DFT results

PBEsol run on Mn2PtNi5 [Pmmm] finished: density ρ = 10.86 g/cm^3, mean NN distance = 2.489 Å, cell parameter a = 3.577 Å, cell parameter along the b axis = 3.590 Å, cell parameter along the c axis = 7.128 Å, average distance from the Pt site to its 12 nearest neighbors = 2.563 Å
PBEsol run on Rb4Au6S5 [No. 157] finished: electron effective mass m* = 0.60 mₑ
MACE-MPA-0 (machine-learned potential) run on ZnSiN2 [No. 160], +1.5% biaxial strain in the (0001) plane finished: strain energy = 5.450 meV/atom, average of the two in-plane principal stresses (tension taken as positive) = 5.243 GPa
PBEsol run on H2CdGeO4 [Pm], -3% biaxial strain in the (001) plane finished: cell parameter a = 4.438 Å, cell parameter along the b axis = 2.949 Å, cell parameter along the c axis = 5.259 Å, density ρ = 6.059 g/cm^3, mean NN distance = 1.393 Å, shortest H nearest-neighbour distance = 1.096 Å
PBEsol run on LaAl4 [I4/mmm], on the lattice of SrAl4 finished: mean NN distance = 2.774 Å, average distance from the La site to its 16 nearest neighbors = 3.469 Å
PBE run on MoWN2 [No. 25] finished: N(E) within ~0.2 eV of E_F = 0.516 states/eV per atom, ⟨v_F⟩ = 5.518 10⁵ m/s
mBJ run on wurtzite CdS, +2.4% uniaxial strain along [0001] finished: calculated bandgap energy = 2.66 eV [experiment: unstrained CdS (P63mc): band gap 2.4 eV (bulk)]
PBE run on Nb2FePt3 [No. 166] (remark: not the ground state) finished: N(E) within ~0.2 eV of E_F = 1.230 states/eV per atom, near-E_F spin polarization = -11.47 %, max. atomic spin moment m_s = 2.618 Bohr magnetons
r2SCAN run on ScAlO3 [No. 148] (remark: doubtful) finished: directional harmonic mean hole mass ⟨1/m_h*⟩⁻¹ = 1.966 mₑ
r2SCAN run on příbramite (CuSbSe2) [Pnma], -1.5% biaxial strain in the (001) plane finished: cell parameter a = 6.297 Å, cell parameter along the b axis = 3.933 Å, cell parameter along the c axis = 15.26 Å, density ρ = 6.033 g/cm^3, mean NN distance = 2.440 Å, shortest Cu nearest-neighbour distance = 2.382 Å
PBEsol run on MgGeTi2O6 [R3] finished: electron effective mass m* = 2.23 mₑ
PBEsol run on K2WCl6 [No. 225] finished: density of states at the Fermi level = 1.244 states/eV per atom
PW91 run on WTe2, isolated sheet, +1.5% biaxial strain in its plane finished: N(E) within ~0.2 eV of E_F = 0.151 states/eV per atom
SevenNet-l3i5 (machine-learned potential) run on Li2Zn2GaSb [Pm] (remark: without LO-TO splitting) finished: highest optical phonon frequency at Γ = 283 cm⁻¹
PBE run on cubic BaSnO3 [No. 221], started as Pmmm finished: calculated bandgap energy = 0.50 eV [experiment: band gap 3.1 eV (perovskite)]
PBE+U run on Zn3O4 [No. 227] finished: mean atomic volume = 11.1 Å³ per atom
vdW-DF2 run on CdNi2Cl6, isolated sheet finished: formation energy per atom = -1.05 eV atom⁻¹
PBE run on hexagonal BaTiO3, -1% uniaxial strain along [0001] finished: calculated minimum vertical band gap = 1.798 eV [experiment: unstrained BaTiO3 (tetragonal, P4mm): smallest direct gap 3.13 eV (single crystal, 298 K, from k^2 extrapolation, optical absorption edge)]
PBE run on ZrWN2 [No. 174], -0.5% biaxial strain in the (10-10) plane finished: cell parameter along the c axis = 5.850 Å, density ρ = 10.66 g/cm^3, mean NN distance = 2.103 Å, shortest N nearest-neighbour distance = 2.009 Å, maximum first-shell N–neighbour separation r_max = 2.260 Å, lattice strain Δd/d_0 of the (10-10) planes = 0.375 %
PET-MAD-S 1.6 (machine-learned potential) run on LuYOsMg [F-43m] finished: Hill shear modulus = 29.02 GPa, E_VRH = 78.06 GPa, second-order elastic constant C11 = 129.8 GPa, second-order elastic constant C12 = 60.81 GPa, second-order elastic constant C44 = 25.86 GPa, isotropic Poisson ratio (VRH) = 0.345
HSE06@PBE run on MgCd2SnO4 [No. 38], +2% uniaxial strain along [010] finished: calculated bandgap energy = 1.25 eV
PET-MAD-S 1.6+D3(BJ) (machine-learned potential) run on MgZnSi2N4 [No. 7], +2% biaxial strain in the (001) plane finished: mean atomic volume = 10.6 Å³ per atom
PBEsol run on Pb2ZrSnO6 [P4mm], -2.4% uniaxial strain along [001] finished: average transverse strain = 0.635 %
PBE run on Mn3CoNi4 [Cmmm], -1.6% biaxial strain in the (001) plane (remark: doubtful) finished: N(E) within ~0.2 eV of E_F = 0.891 states/eV per atom, near-E_F spin polarization = -32.62 %, strain energy = 5.882 meV/atom